DFT results

Formula & Space group & System & Method & Mean radial shift ⟨Δr⟩ of the defect's first neighbours (negative if inward) [angstrom] & Largest host-atom relaxation distance [angstrom] \\
\hline
Ga1 In1 S1 Se1 & P$\bar{6}$m2 & neutral S vacancy, 32-atom simulation cell & PBE+D3(BJ) & -0.242 & 0.243 \\